DFT results

At the DFT-PBEsol level, ScAl3N4 (R3m) shows a calculated smallest direct gap of 3.171 eV.
According to DFT-PBEsol, Au2SbSe (R-3m) has a volume of 21.2 Å³ per atom.
At the DFT-PBEsol level, Cr3PtAu4 (P2/m) (+1.2% uniaxial strain along [100]) shows a longest distance from Pt to its first shell of neighbours of 2.840 Å and a mean transverse strain of -0.345 %.
According to hybrid DFT (HSE06), SrMgPd2Hg (I-4m2) has a formation energy of -0.65 eV per atom.